Computed values

When a Bi dopant on a Si site (next to 3 Ge and 1 Sn) in trigonal Ge4 Si3 Sn5 in P3m1 (1 of 9 replaced) is calculated with r2SCAN+rVV10 (remark: doubtful), the substitution energy is 0.10 eV.
We ran HSE12s on monoclinic Ge1 S4 Sc6 Sn1 in C2/m (remark: doubtful: it includes the strain energy of another functional's geometry) and found that its energy of mixing from Sc3GeS2 and Sc3SnS2 in the P-3m1 structure is 33.12 meV/atom.
We ran HSE on orthorhombic Br3 Cs2 F2 I1 Ru1 in Fmm2 and found that its theoretical band gap is 2.30 eV.
We ran r2SCAN+D3(BJ) on cubic Al1 In1 Pd6 in Fm-3m and found that its energy of formation is -0.53 eV/atom.
When neutral antisite Si on the Ge sublattice (next to 7 Ge, 2 Si, 2 Ti and 3 W) in monoclinic Ge3 Si1 Ti1 W1 in C2 (calculated in a cell of 36 atoms) is calculated with r²SCAN, the mean outward shift of the defect site's first shell of neighbours is -0.021 Å and the largest shift of a host atom is 0.045 Å.
When hexagonal Al1 Ir1 Ta1 (10-10) in P-62m (19.3 Å thick layer) is calculated with DFT-LDA, the density of states within about 0.2 eV of the Fermi level is 0.569 states/eV per atom.
We ran DFT-LDA on monoclinic Hf2 S7 Te1 Zr2 in Pm and found that its density of states within about 0.4 eV of the Fermi level is 0.158 states/eV per atom.
We ran AM05 on a Pt dopant on a Zn site in zinc-blende ZnO (1 of 16 replaced) (remark: doubtful) and found that its net spin moment of the cell is 2.031 μB.
When an I dopant on a S site in tetragonal Hg2 S1 Te1 in I-42d (1 of 8 replaced) is calculated with AM05 (remark: doubtful: it includes the strain energy of another functional's geometry), the substitution energy is -0.01 eV.
When tetragonal Al3 Co1 (100) in P42/mnm (15.5 Å thick layer) is calculated with OFR2, the work function is 4.27 eV.
We ran GW (G₀W₀@HSE06) on monoclinic Ga1 In2 N3 in Cc and found that its median energy of the optical transitions is 6.593 eV.
We ran r2SCAN+D3(BJ) on a Se dopant on a Mg site in alpha-magnesium nitride (1 of 24 replaced) and found that its substitution energy is 4.72 eV.
When tetragonal americium oxychloride in P4/nmm is calculated with GGA-PBEsol, the energy of formation is -2.76 eV/atom. As measured, it has a formation enthalpy of -949.8 kJ/mol (298.15 K, critically assessed value from equilibrium constants, gas-solid equilibrium).
When rhombohedral Ge3 La1 in R-3m is calculated with SG4, the density of states within about 0.4 eV of the Fermi level is 0.482 states/eV per atom.
We ran GGA-PBEsol on tetragonal Ir4 Nb5 Pd1 (101) in P4/mmm (8.4 Å thick layer) and found that its surface energy is 2.93 J/m2.
We ran PET-MAD-S 1.6 (machine-learned potential) on tetragonal As1 Ba6 Br4 Cl2 Sb1 in I4/mmm and found that its shear modulus (Hill average) is 14.51 GPa, its Young's modulus (Hill average) is 36.48 GPa, its highest zone-centre vibration of the computed cell is 139.8 cm⁻¹, its energy of mixing from Ba3AsClBr2 and Ba3SbClBr2 in the P4/mmm structure is -2.027 meV/atom, its Poisson's ratio (Hill average) is 0.257 and its longitudinal speed of sound in a polycrystal is 3.330 km/s.
We ran HISS+SOC on orthorhombic Cd1 S1 Te2 Zn2 (010) in Imm2 (12.8 Å thick layer) and found that its theoretical band gap is 2.09 eV.
We ran r2SCAN+D3(BJ) on a sheet of rhombohedral Hf2 Se6 Ta1 in R-3 (3-layer slab) and found that its density of states within about 0.2 eV of the Fermi level is 0.408 states/eV per atom.
When neutral antisite Si on the Ge sublattice (site 5 of 5) in monoclinic Ge5 Si3 in Pm (calculated in a cell of 32 atoms) is calculated with HSE, the theoretical widest gap near the Fermi level is 0.825 eV and the theoretical gap between filled and empty levels is 0.825 eV.
When monoclinic Mg1 Se4 Te1 Zn4 (010) in Cm (4.1 Å thick layer) is calculated with r²SCAN, the surface energy is 0.33 J/m2.
We ran HSE on a neutral Sn interstitial in triclinic Ge6 Se1 Sn2 Te7 in P1 (calculated in a cell of 32 atoms) and found that its theoretical gap between filled and empty levels is 0.000 eV.
When a (001) film of Ag1 Mn1 Sn1 Te3 (thickness ≈ 9 Å, indices referred to the ordered cell, Se substituted for the outermost Te) is calculated with WC, the largest spin moment on one atom is 3.801 μB.
We ran GGA-PBEsol on the (100) surface of V5Ru2 in C2/m (4.6 Å film) and found that its density of states within about 0.2 eV of the Fermi level is 1.513 states/eV per atom.
When orthorhombic Nb5 Sn1 (100) in Cmmm (6.9 Å thick layer) is calculated with r²SCAN, the work function is 4.65 eV.
We ran r²SCAN on orthorhombic Cu1 Ir2 Si3 Sr2 (010) in Amm2 (6.3 Å thick layer) and found that its surface energy is 1.37 J/m2.
When orthorhombic Cr1 Mo4 W4 (110) in Fmmm (8.0 Å thick layer) is calculated with HSE (remark: doubtful: it includes the strain energy of another functional's geometry), the surface energy is 3.75 J/m2.
We ran GGA-PBEsol on trigonal Ca3 Mg4 Y2 (10-11) in P-3m1 (12.9 Å thick layer) and found that its surface energy is 0.81 J/m2.
When a Fe dopant on a Ni site in double perovskite La2NiRuO6 (1 of 4 replaced) is calculated with GGA-PBEsol, the substitution energy is -0.93 eV.
When trigonal Fe2 O9 Sn1 Sr3 in P-3m1 is calculated with PBEsol+SOC, the largest spin moment on one atom is 3.034 μB and the largest orbital moment on one atom, in size is 0.015 μB.
We ran r2SCAN+D3(BJ)-ATM on triclinic Se8 Sn2 Ta1 V1 in P-1 (remark: doubtful: the average over energy may be far from the value at the Fermi level itself, and can even change the other way) and found that its density of states within about 0.4 eV of the Fermi level is 0.364 states/eV per atom.
When triclinic Ag6 Bi1 S4 Sb1 Se4 in P1 is calculated with r²SCAN, the mean distance from Bi to its 4 nearest neighbours is 2.600 Å.
We ran r²SCAN on tetragonal Mg1 Pt2 Sc2 in P4/mbm and found that its volume is 19.1 Å³/atom.